Calculated properties

formula	space group	system	theory	remark	conductance in the ballistic limit (Fermi energy shifted by -0.2 eV) [G₀]	conductance in the ballistic limit (Fermi energy shifted by -0.1 eV) [G₀]	conductance in the ballistic limit (Fermi energy shifted by +0.1 eV) [G₀]	conductance in the ballistic limit (Fermi energy shifted by +0.2 eV) [G₀]
cubic TaC	Fm$\bar{3}$m	free-standing [100] NW (diameter 1.01 nm), 32-atom Ta$_{16}$C$_{16}$ repeat unit, axial transport at 300 K	r2SCAN	not checked against measurements	8.55	8.77	9.97	9.58